First-principles data

Task: estimate the r2SCAN meta-GGA result for Mg3Co2Ga (Fd-3m).
Answer: mean Bader charge (Mg) 1.42 e, mean Bader charge (Co) -1.83 e and mean Bader charge (Ga) -0.60 e

Q: What does r2SCAN with spin–orbit coupling give for Cs4AgAuAs2 (C2/m)?
A: The valence spin splitting is 0.00 meV, the valence spin splitting coefficient α is 0.00 eV Å, the conduction spin splitting is 0.00 meV and the conduction spin splitting coefficient α is 0.00 eV Å.

Q: What does r2SCAN meta-GGA give for tetragonal Hf2 Pt3 (I4/mmm)?
A: The wavelength (dip in reflectance) is 640 nm and the reflectance (dip in reflectance) is 31 %.

Task: estimate the r2SCAN meta-GGA result for orthorhombic Cu1 Ir2 La2 (Immm).
Answer: quadrupole coupling size (Cu) 40.7 MHz and highest NQR line (Cu) 20.9 MHz

Task: estimate the r2SCAN+rVV10 result for C2H6BaN8O4 (C2/c).
Answer: elastic constant (C44) 12.2 GPa, elastic constant (C55) 24.6 GPa, elastic constant (C66) 9.9 GPa, elastic constant (C15) 13.7 GPa, elastic constant (C25) -0.7 GPa and elastic constant (C35) -1.6 GPa

Task: estimate the r2SCAN+rVV10 result for monoclinic Sb1 Se3 Tl2 (C2/m).
Answer: nearest neighbours (Sb–Se) 2.89 Å and nearest neighbours (Tl–Se) 2.89 Å

Task: estimate the r2SCAN+rVV10 result for KTlCdCl6 (P312).
Answer: distance to the next valence band 0.00 eV

Q: What does r2SCAN+U give for monoclinic Cl8 Na2 Np1 Pu1 (P2/m)?
A: The electrons per atom (filled shells, Np 6d) is 1.6, the electrons per atom (filled shells, Np 5f) is 4.2, the band centre from the valence band top (filled shells, Np 5f) is -0.39 eV, the electrons per atom (filled shells, Pu 6d) is 1.7, the electrons per atom (filled shells, Pu 5f) is 5.2 and the band centre from the valence band top (filled shells, Pu 5f) is -1.06 eV.